Calculated properties

| Formula | Functional | Result |
|---|---|---|
| B2 TiTc(100)/orthorhombic Ag₃PS₄(100) interface, coincidence cell 2 | r2SCAN+rVV10 | minimum interfacial distance 2.26 Å; interface dipole potential step ΔV -0.711 eV |
| cubic TiRu(110)/hexagonal SrAs(101̄0) interface | r2SCAN+rVV10 | minimum interfacial distance 2.61 Å; interface dipole potential step ΔV 2.01 eV |
| P6/mmm TaB2(10-12) on F-43m CdTe(110) | r2SCAN+rVV10 | minimum interfacial distance 2.33 Å; interface dipole potential step ΔV -0.0243 eV |
| Fm-3m Ac(111) on R-3m NaLuS2(0001), fit 2 | r2SCAN+rVV10 | minimum interfacial distance 3.27 Å; interface dipole potential step ΔV 2.64 eV |
| rhombohedral LiPb(112̄0)/tetragonal Cu₂CdSiTe₄(110) interface | r2SCAN+rVV10 | minimum interfacial distance 2.69 Å; interface dipole potential step ΔV -1.22 eV |
| tetragonal Sn(110)/hexagonal Pt₂Si₃(0001) interface, coincidence cell 2 | r2SCAN+rVV10 | minimum interfacial distance 2.71 Å |
| hexagonal Ti(0001)/hexagonal AlN(101̄0) interface | r2SCAN+rVV10 | minimum interfacial distance 1.98 Å; interface dipole potential step ΔV 0.910 eV |
| orthorhombic Hf₃AlN(001)/hexagonal InGaO₃(0001) interface | r2SCAN+rVV10 | minimum interfacial distance 2.02 Å; interface dipole potential step ΔV -0.407 eV |
| Fm-3m Al(111) on Pnma Sn2S3(001) | r2SCAN+rVV10 | minimum interfacial distance 2.29 Å; interface dipole potential step ΔV -1.18 eV |
| cubic BaS(100)/cubic Si(111) interface | r2SCAN+rVV10 | minimum interfacial distance 2.28 Å |
| cubic RuAl(100)/hexagonal Si₃N₄(101̄0) interface | r2SCAN+rVV10 | minimum interfacial distance 2.14 Å; interface dipole potential step ΔV -1.18 eV |
| fcc Pt(111)/orthorhombic antiperovskite Sr₃SiO(100) interface | r2SCAN+rVV10 | minimum interfacial distance 2.31 Å; interface dipole potential step ΔV 3.73 eV |
| bcc Nb(110)/orthorhombic KO(111) interface, coincidence cell 3 | r2SCAN+rVV10 | minimum interfacial distance 3.50 Å; interface dipole potential step ΔV 2.60 eV |
| C40 NbGe₂(101̄1)/tetragonal ZrO₂(001) interface | r2SCAN+rVV10 | minimum interfacial distance 2.02 Å; interface dipole potential step ΔV -0.126 eV |
| TaN(101̄0) [P6̄2m]/spinel ZnCr₂O₄(111) interface | r2SCAN+rVV10 | minimum interfacial distance 1.89 Å |
| delafossite PtCoO₂(011̄2)/sulvanite-type Cu₃TaTe₄(100) interface, coincidence cell 2 | r2SCAN+rVV10 | minimum interfacial distance 2.54 Å; interface dipole potential step ΔV 0.417 eV |
| CsCl-type SmRh(110)/orthorhombic Ba₃P₄(010) interface | r2SCAN+rVV10 | minimum interfacial distance 2.34 Å; interface dipole potential step ΔV 1.01 eV |
| fcc Pd(111)/rhombohedral SrZrN₂(101̄4) interface | r2SCAN+rVV10 | minimum interfacial distance 2.12 Å; interface dipole potential step ΔV 2.72 eV |
| tetragonal Ba₂Nb₅O₉(001)/tetragonal Ga₂Te₅(121) interface | r2SCAN+rVV10 | minimum interfacial distance 3.43 Å; interface dipole potential step ΔV -2.67 eV |
| tetragonal CuInSe₂(110)/tetragonal HgCdTe₂(100) [zincblende (110)] interface | r2SCAN+rVV10 | minimum interfacial distance 2.79 Å; interface dipole potential step ΔV 0.450 eV |
| B2 TiTc(100)/hexagonal BaAgP(101̄0) interface | r2SCAN+rVV10 | minimum interfacial distance 2.44 Å; interface dipole potential step ΔV 0.398 eV |
| P63/mmc RhTe(10-10) on P-4m2 AlGaAs2(100) [zincblende (110)], fit 3 | r2SCAN+rVV10 | minimum interfacial distance 2.57 Å; interface dipole potential step ΔV 0.122 eV |
| fcc Cu(100)/orthorhombic Sr₂Si(001) interface | r2SCAN+rVV10 | minimum interfacial distance 2.44 Å; interface dipole potential step ΔV 2.45 eV |
| antiperovskite Ti₃InN(100)/tetragonal Bi₂O₂Te(103) interface | r2SCAN+rVV10 | minimum interfacial distance 1.83 Å; interface dipole potential step ΔV -0.612 eV |